DFT results

Cd on Ga's site next to interstitial F in wurtzite GaN in P63mc (charge -1, spin 1/2, about C1 symmetry, nucleus: Ga with 4 N at 1.94 to 1.96 Å, 1.96 Å from the atom with the most spin) was studied in r2SCAN on HSE06 geometries (remark: the isotropic part lacks core polarization; in a test radical the isotropic part was over 25% off the all-electron value), where its gallium-69 contact hyperfine constant equals -85.9 MHz and its anisotropic part (A∥ − a_iso)/2 of the ⁶⁹Ga hyperfine interaction equals -2.28 MHz.